Compound, Symmetry, Case, Theory, Result
K2OsBr6, Fm-3m, +2% uniaxial strain along [111], GGA-PBEsol, electronic DOS in a window of about ±0.2 eV centered on the Fermi energy 0.534 states/eV per atom; spin polarization near the Fermi level -96.60 %; largest single-site spin moment (m_max) 1.287 μB; strain energy per atom 0.676 meV atom⁻¹; applied uniaxial stress (σ > 0 for tension) 0.439 GPa
trigonal Ge4SiC, P3m1, -, SG4, electronic DOS in a window of about ±0.2 eV centered on the Fermi energy 0.177 states/eV per atom
tetragonal VRh2, I4/mmm, -, HSE, electronic DOS in a window of about ±0.2 eV centered on the Fermi energy 0.665 states/eV per atom; average Fermi velocity 6.204 10⁵ m/s; Hill-averaged shear modulus GH 95.96 GPa; isotropic Young's modulus in the Voigt–Reuss–Hill (VRH) scheme 256.7 GPa; elastic modulus C11 462.3 GPa; elastic modulus C12 132.2 GPa
tetragonal Ga8Pb, I4/mmm, lattice fixed to that of Al8Pb, SOGGA, electronic DOS in a window of about ±0.2 eV centered on the Fermi energy 0.389 states/eV per atom
trigonal Co3Pt2Ni, P3m1, lattice fixed to that of Ru3Pt2Ni, HSE, electronic DOS in a window of about ±0.2 eV centered on the Fermi energy 0.320 states/eV per atom; spin polarization near the Fermi level -15.64 %; largest single-site spin moment (m_max) 2.302 μB
1T-palladium diselenide, -, -, AM05, electronic DOS in a window of about ±0.2 eV centered on the Fermi energy 0.414 states/eV per atom; average Fermi velocity 5.720 10⁵ m/s
tetragonal CuGe4Se3Te2, I4mm, external pressure of 3 GPa, r²SCAN, electronic DOS in a window of about ±0.2 eV centered on the Fermi energy 0.345 states/eV per atom
rhombohedral PbVF6, R-3m, -, GGA-PBEsol, electronic DOS in a window of about ±0.2 eV centered on the Fermi energy 0.865 states/eV per atom; spin polarization near the Fermi level 100 %; largest single-site spin moment (m_max) 0.953 μB
tetragonal HfPd2Cu, I4/mmm, -, GGA-PBEsol, electronic DOS in a window of about ±0.2 eV centered on the Fermi energy 0.368 states/eV per atom; average Fermi velocity 5.446 10⁵ m/s
orthorhombic ZrTaMo4, Cmmm, -, r²SCAN, electronic DOS in a window of about ±0.2 eV centered on the Fermi energy 0.511 states/eV per atom
monoclinic FeCo2Te4, C2/m, -, GGA-PBEsol, electronic DOS in a window of about ±0.2 eV centered on the Fermi energy 0.670 states/eV per atom; spin polarization near the Fermi level -4.19 %; largest single-site spin moment (m_max) 0.686 μB
rhombohedral Cd2BiCl, R3m, -, TPSS, electronic DOS in a window of about ±0.2 eV centered on the Fermi energy 0.187 states/eV per atom; average Fermi velocity 3.658 10⁵ m/s